DFT results

optB88-vdW on rev-vdW-DF2 geometries gives an ordered monolayer of the phosphonic acid C11H25O3P (R-PO(OH)2 → RPO3H* + ½ H2, R = undecyl) on bare NiAl(110) surface (1-molecule cell, 4.33 molecules/nm²) (remark: not checked against measurements; noisy by about 0.05 eV) a work function of the bare surface of 4.92 eV. BEEF-vdW on rev-vdW-DF2 geometries predicts that an ordered monolayer of the phosphonic acid C4H11O3P (R-PO(OH)2 → RPO3* + H2, R = butyl) on bare Al(111) surface (1-molecule cell, 4.84 molecules/nm²) (remark: not checked against measurements) has a work function of the bare surface of 4.32 eV. rev-vdW-DF2 gives an ordered monolayer of the amine C12H27N (R-NH2 → RNH2*, R = dodecyl) on bare θ-TaN(0001), Ta termination (1-molecule cell, 4.48 molecules/nm²) (remark: not checked against measurements) a work function of the bare surface of 5.32 eV. BEEF-vdW on rev-vdW-DF2 geometries predicts that an ordered monolayer of the alkyne C8H6 (R-C≡CH → RCC* + ½ H2, R = phenyl) on bare Ir(111) surface (2-molecule cell, 4.49 molecules/nm²) (remark: not checked against measurements) has a work function of the bare surface of 5.72 eV. optB88-vdW on rev-vdW-DF2 geometries predicts that an ordered monolayer of the alkyne C6H10 (R-C≡CH → RCC* + ½ H2, R = butyl) on bare Ta(110) surface (2-molecule cell, 5.21 molecules/nm²) (remark: not checked against measurements; noisy by about 0.05 eV) has a work function of the bare surface of 4.99 eV.